Calculated properties

a-Ga-Zn-O (cation ratio Ga:Zn = 1:1), 14 O atoms (those within 4 Å of the defect) at an O vacancy (charge +2; the missing O was bonded to 2 Ga and 1 Zn; nearest metals Ga at 2.0 Å, Ga at 2.1 Å, Zn at 2.5 Å, Ga at 3.3 Å and Ga at 3.4 Å) by r2SCAN meta-GGA (remark: not checked against measurements; a learned potential made the glass; without the cell's charged background, about 0.2 eV higher per unit of positive charge) → mean O 1s ΔBE (initial state, same atoms, defective minus defect-free) 0.35 eV
BAs [F-43m], under a constant hydrostatic pressure of 4 GPa, in shear on (111) along [11-2], other stresses relaxed, stress and strain counted from the hydrostatic state by HSE06 on r2SCAN geometries (remark: not checked against measurements; another distortion may set in much earlier) → ideal shear strength τ<sub>max</sub> (estimated at the strain where the r2SCAN stress peaks) 23.7 GPa